Calculated properties

PET-MAD-S 1.6 (machine-learned potential) run on trigonal MoTaSe2Te2 (space group P3m1, #156), Bi-on-Mo substitution (Bi_Mo), 1 in every 4 substituted (remark: doubtful: it includes the strain energy of another functional's geometry) finished: substitutional energy = 3.2 eV
rev-vdW-DF2 run on rhombohedral BiSnSbSe4 (space group R3m, #160), As-on-Se substitution (As_Se) (next to 3 Bi and 3 Sb), 1 in every 16 substituted finished: substitutional energy = 0.9 eV
PBEsol run on hexagonal Al5Ni2 (space group P63/mmc, #194), Pt-on-Ni substitution (Pt_Ni) (9-fold site), 1 in every 8 substituted finished: substitutional energy = -0.7 eV
PBEsol run on NbSiAs (space group P4/nmm), Ge substituting for Si, 1 in 8 (remark: doubtful: it includes the strain energy of another functional's geometry) finished: substitutional energy = 0.6 eV
rev-vdW-DF2 run on tetragonal AlGa2PAs2 (space group I-4m2, #119), Zn-on-Al substitution (Zn_Al), 1 in every 5 substituted (remark: doubtful: it includes the strain energy of another functional's geometry) finished: substitutional energy = 1.3 eV
PBEsol run on orthorhombic Al12CuRu (space group Amm2, #38), Cd-on-Al substitution (Cd_Al) (next to 9 Al and 2 Ru), 1 in every 48 substituted finished: substitutional energy = 0.5 eV
PBE run on tetragonal NiFe2 (space group I4/mmm, #139), Cr-on-Fe substitution (Cr_Fe), -2% (001) epitaxial strain, dopant fraction 1/18 (remark: doubtful) finished: substitutional energy = 0.0 eV
rev-vdW-DF2 run on InGa3S4 (space group P3m1), As substituting for S (site 2 of 4), 1 in 16 finished: substitutional energy = 1.8 eV
LDA run on trigonal Mo4S3Se2Te3 (space group P3m1, #156), Re-on-Mo substitution (Re_Mo) (site 2 of 4), 1 in every 12 substituted (remark: doubtful: it includes the strain energy of another functional's geometry) finished: substitutional energy = 1.3 eV
optB88-vdW run on SrAg2 (space group Imma), Zr substituting for Sr, 1 in 8 (remark: doubtful: it includes the strain energy of another functional's geometry) finished: substitutional energy = 2.3 eV
PBEsol run on C11b tungsten disilicide, Mo-on-W substitution (Mo_W), 1 in every 9 substituted finished: substitutional energy = -0.5 eV
MACE-MPA-0 (machine-learned potential) run on AlP (space group Imm2), S substituting for P, under -1% of biaxial strain in the (110) plane, 1 in 16 finished: substitutional energy = -0.3 eV
SevenNet-0 (machine-learned potential) run on cubic barium tin oxide, Rb-on-Ba substitution (Rb_Ba), 1 in every 7 substituted finished: substitutional energy = 4.1 eV
WC run on trigonal ordered Si0.5Ge0.375Sn0.125 (space group P3m1, #156), Pb-on-Sn substitution (Pb_Sn), 1 in every 4 substituted (remark: doubtful: it includes the strain energy of another functional's geometry) finished: substitutional energy = 0.8 eV
SevenNet-l3i5 (machine-learned potential) run on cubic Co4NbTi (space group F-43m, #216), Sn-on-Nb substitution (Sn_Nb), 1 in every 4 substituted finished: substitutional energy = 0.2 eV
PBE run on InNa3O2 (space group Pmmm), Zn substituting for In, 1 in 4 finished: substitutional energy = -0.8 eV
r2SCAN run on monoclinic ordered Hf0.25Ti0.75Si (space group Pm, #6), W-on-Hf substitution (W_Hf), 1 in every 4 substituted (remark: doubtful: it includes the strain energy of another functional's geometry) finished: substitutional energy = 1.7 eV
PBE run on trigonal GeSi2 (space group P-3m1, #164), As-on-Si substitution (As_Si) (next to 1 Ge and 3 Si), in-plane biaxial strain of -1.2%, (0001) orientation (pseudocubic {111}), 1-in-36 substitution finished: substitutional energy = 0.5 eV
PBE+D3 run on orthorhombic Sn5CdO6 (space group Pmm2, #25), Bi-on-Sn substitution (Bi_Sn) (site 2 of 3), 1 in every 10 substituted finished: substitutional energy = 1.0 eV
PET-OMAD-S (machine-learned potential) run on Ge3Sn (space group P3m1), Al substituting for Ge (next to 1 Ge and 3 Sn), 1 in 27 finished: substitutional energy = 0.5 eV
PBEsol run on monoclinic CrMoW2N4 (space group Cm, #8), C-on-N substitution (C_N) (next to 3 Cr and 3 W), 1 in every 12 substituted finished: substitutional energy = 0.4 eV
PBEsol run on rhombohedral BST50 (space group R3m, #160), As-on-O substitution (As_O) (6-fold site), 1 in every 18 substituted finished: substitutional energy = 7.6 eV
PBEsol run on orthorhombic ordered Hf0.25Zr0.75O2 (space group Pmm2, #25), vanadium-on-Zr substitution (site 2 of 2), 1 in every 6 substituted finished: substitutional energy = 4.0 eV
r2SCAN+rVV10 run on orthorhombic lead hafnate (space group Pbam, #55), Sb-on-Pb substitution (Sb_Pb) (4-fold site), 1 in every 8 substituted (remark: doubtful: it includes the strain energy of another functional's geometry) finished: substitutional energy = 2.3 eV
PBE+D3 run on SnSi5C6 (space group R3), B substituting for C (site 4 of 4), 1 in 12 (remark: doubtful: it includes the strain energy of another functional's geometry) finished: substitutional energy = 1.4 eV
PBE+D3(BJ) run on PtSSe (space group P3m1), Ti substituting for Pt (next to 6 Se), 1 in 8 finished: substitutional energy = -1.9 eV
MACE-MPA-0+D3(BJ) (machine-learned potential) run on pyrite-type platinum diarsenide, Rh-on-Pt substitution (Rh_Pt), 1 in every 8 substituted finished: substitutional energy = 0.3 eV
LDA run on tetragonal ZnCrMg6O8 (space group P4/mmm, #123), N-on-O substitution (N_O) (next to 4 Mg and 2 Zn), 1 in every 16 substituted (remark: doubtful: it includes the strain energy of another functional's geometry) finished: substitutional energy = 2.5 eV
PET-OMat-S (machine-learned potential) run on trigonal Ti2Si3C5 (space group P3m1, #156), vanadium-on-Ti substitution (site 1 of 2), 1 in every 6 substituted finished: substitutional energy = 0.4 eV
PBE run on B1 silver(I) chloride, Mn-on-Ag substitution (Mn_Ag), 1 in every 16 substituted (remark: doubtful: it includes the strain energy of another functional's geometry) finished: substitutional energy = 0.1 eV
PBE+D3(BJ) run on VSSe (space group P63mc), As substituting for S, 1 in 8 finished: substitutional energy = 1.5 eV
BLYP run on Ni2GeO4 (space group Fd-3m), Ga substituting for Ge, 1 in 4 (remark: doubtful: it includes the strain energy of another functional's geometry) finished: substitutional energy = -0.6 eV